{"compound": "Si(110), H-capped at every top Si atom, with Cl in place of 0.8 H per nm²", "system": "1.25 nm² cell", "method": "r2SCAN+rVV10", "remark": "from a provisional projection", "mean Cl-Si ICOHP for added chlorine bonded to 1 Si [eV]": -6.68, "mean Cl-Si bond order (ICOBI) for added Cl bonded to 1 Si": 0.85}